DFT-HSE06 gives a near-interface N vacancy in SiO2/Si3N4 (distance to interface 1 = 3.1 Å, in a-Si3N4, Si coordination number 3) (remark: one site in one model; a metastable level; a nearby site is lower; a lower state of another sort isn't counted; not converged with the cell's size; this method missed its lab check; includes rebonding) an energy of the vertical -2 → -3 charge transition level measured from the valence band edge of amorphous Si3N4 of 4.79 eV, a relaxation energy after the vertical transition from charge -2 to -3 of 2.06 eV, an energy of the vertical -3 → -2 charge transition level measured from the valence band edge of amorphous Si3N4 of 2.08 eV, a relaxation energy after the vertical transition from charge -3 to -2 of 0.65 eV and a mass-weighted distortion ΔQ (-2/-3) of 10.1 amu^½ Å.